We ran RPBE at r2SCAN's lattice on F on O's site in monoclinic HfO2 in P21/c (charge -1, at a 3-fold site of O, C1 symmetry) and found that its interatomic distance d_F–Hf from the defect F, averaged over 2 adjacent Hf atoms is 2.201 Å.